GGA-PBEsol predicts that Pd5V (Cmmm) has a magnetic moment of 0.10 μB/atom.
GGA-PBEsol gives a (100) slab of ordered CdS0.6Te0.4 (Imm2) (4.3 Å thick film) an ionization potential of 5.74 eV.
HSE06 predicts that a (010) slab of Mg2O3Zn (Cmmm) (19.1 Å thick film) has a mean distance to the nearest neighbour of 2.104 Å, a distance between the film's outermost nuclei of 16.95 Å and a shortest distance between two atoms of 2.086 Å.
GGA-PBEsol predicts that Ti incorporated on the Sc sublattice (Ti_Sc) (site 2 of 3) in Ir6Sc5Sn (C2/m) (1 out of 10) has a density of states within about 0.4 eV of the Fermi level of 0.322 states/eV per atom.
r²SCAN predicts that BeSeTeZn (Pmc2_1) has a volume of 22.5 Å³/atom.
AM05 predicts that a (10-10) film of Sc2FeCo3 (about 8 Å thick (on the ordered crystal's own axes)) has a magnetic moment of 0.76 μB/atom.
GGA-PBEsol predicts that a neutral N vacancy in V3N2 (R-3c) (40-atom cell, V-rich) has a formation energy of -0.25 eV.
HSE06 gives Si incorporated on the Al sublattice (Si_Al) in AlCu2Zr5 (C2/m) (1 out of 4) a substitution energy of -0.38 eV.
optB86b-vdW gives neutral Al on the Si site (Al_Si) in pyrope (Al2Mg3O12Si3) (80-atom supercell, referenced to the pure elements) (remark: doubtful: it includes the strain energy of another functional's geometry) a formation energy of 2.44 eV.
r2SCAN+rVV10 predicts that AlCu2Sc4Zn (R-3m) has a volume of 17.9 Å³/atom.
PET-OMat-S (machine-learned potential) predicts that a neutral Ni-on-Ge antisite in La2Ni2GeSi (P4mm) (24-atom cell, from the pure elements) has a formation energy of 1.57 eV.
MS-PBEl gives CrFePd6 (P4/mmm) (remark: doubtful: it includes the strain energy of another functional's geometry) a formation energy of -0.15 eV/atom.
GGA-PBEsol predicts that Pb incorporated on the Sb sublattice (Pb_Sb) in LaMg8Sb6 (R-3) (1 out of 12) (remark: doubtful) has a density of states within about 0.4 eV of the Fermi level of 0.180 states/eV per atom.
GGA-PBEsol gives RbKCd2P2 (P-3m1) a volume of 28.1 Å³/atom.
r²SCAN gives a neutral vacant I site (Va_I) (site 1 of 2) in ClCs2I5Nb (I4mm) (36 atoms/cell) a mean outward shift of the defect site's first shell of neighbours of 0.507 Å and a largest shift of a host atom of 0.507 Å.
r2SCAN-L gives ordered Mg0.75Zn0.25Cu2 (Cm) a density of states within about 0.4 eV of the Fermi level of 0.371 states/eV per atom.
GGA-PBEsol predicts that the (100) surface of PbSnO3 (C2/m) (12.5 Å film) has a share of 589 nm light that the free film absorbs of 0.011 % and a share of 193 nm light that the free film absorbs of 18.34 %.
MGGAC gives a sheet of Ag2CrBr6 (R-3) (2 layers) a density of states within about 0.2 eV of the Fermi level of 0.732 states/eV per atom, a spin polarisation near the Fermi level of 69.69 % and a largest spin moment on one atom of 3.028 μB.
MACE-MPA-0 (machine-learned potential) predicts that a neutral H interstitial in PdBiSe (P213) (24-atom cell, from the pure elements) has a formation energy of 0.43 eV.
LDA predicts that a neutral Ge vacancy (site 3 of 4) in Sn3Ge4Si5 (Cm) (24-atom cell, from the pure elements) (remark: doubtful: it includes the strain energy of another functional's geometry) has a formation energy of 1.66 eV.
DD-r2SCANH predicts that Cd incorporated on the vanadium sublattice (Cd_V) in zircon-type O4VY (1 out of 6) has a calculated gap between filled and empty levels of 2.720 eV, a net spin moment of the cell of 3 μB and a largest spin moment on one atom of 0.646 μB.
r²SCAN predicts that a neutral vacant In site (Va_In) in Al2GaInO6 (R-3) (40 atoms/cell) has a net spin moment of the cell of 3 μB and a largest spin moment on one atom of 0.323 μB.
GGA-PBEsol predicts that B2 MnNi (Pm-3m) has a density of states within about 0.4 eV of the Fermi level of 0.803 states/eV per atom, a spin polarisation near the Fermi level of -40.84 % and a largest spin moment on one atom of 3.425 μB.
AM05 gives CdCuMgO6Zn3 (P3) a density of states within about 0.4 eV of the Fermi level of 0.406 states/eV per atom, a spin polarisation near the Fermi level of -63.61 % and a largest spin moment on one atom of 0.566 μB.
GGA-PBEsol predicts that AlAs2Ga3P2 (I4/mmm) has a volume of 17.5 Å³/atom.
MEAM (force field) gives a (10-10) slab of Al3NiTi2 (P6_3/mmc) (4.4 Å thick film) a surface energy of 1.82 J/m2.
vdW-DF2 gives FeRu2Ta (Fm-3m) a density of states within about 0.2 eV of the Fermi level of 0.724 states/eV per atom, a mean Fermi velocity of 2.929 10⁵ m/s, a spin polarisation near the Fermi level of -35.73 % and a largest spin moment on one atom of 3.105 μB.
HSE06 predicts that CoIr4Si3Y2 (P-4m2) has a density of states within about 0.4 eV of the Fermi level of 0.386 states/eV per atom, a spin polarisation near the Fermi level of -1.41 % and a largest spin moment on one atom of 2.222 μB.
HISS gives Pd incorporated on the Pt sublattice (Pd_Pt) (4-fold site) in CoGe4La2Pt3 (C222) (1 out of 9) a density of states within about 0.4 eV of the Fermi level of 0.351 states/eV per atom, a spin polarisation near the Fermi level of -4.62 %, a net spin moment of the cell of 5.9 μB and a largest spin moment on one atom of 1.937 μB.
GGA-PBEsol predicts that a slab model of the (100) surface of Ag5Au4In (slab thickness of about 7 Å, indexed in the ordered cell, Ag atoms nearest the surface replaced with Li) has a mean distance to the nearest neighbour of 2.765 Å, a height between the outermost atoms of 5.727 Å and a distance from a replaced site to the nearest atom of the rest of the film of 2.779 Å.
LDA gives As incorporated on the S sublattice (As_S) (site 4 of 5) in Mo3S5Te3Zr (P3m1) (1 out of 20) (remark: doubtful) a net spin moment of the cell of 0.000 μB.
r²SCAN gives the (10-10) surface of In2S3 (R-3c) (5.7 Å film) a surface energy of 0.37 J/m2.